When a surface Ru atom (bonded to 6 Al and 4 Ru, and to P of the adsorbate; 0.1 Å above the adsorbate-free surface's top heavy atom) beside intact adsorbed PH3 on bare RuAl(110) (coverage 1.00 per nm²) is calculated with RPBE ΔSCF on r²SCAN+rVV10 geometries (remark: its lab check passed, but had no case like this; at best metastable, as a reacted form is lower), the E<sub>B</sub>(Ru 3d5/2) − E<sub>B</sub>(substrate Ru 3d5/2) is 0.26 eV.